luzonite-type Ga0.75Al0.25As, argon interstitial defect, an ordered alloy
functional: HSE06
distance between Ar and its nearest neighbor Al in the 0 charge state: 2.55 Å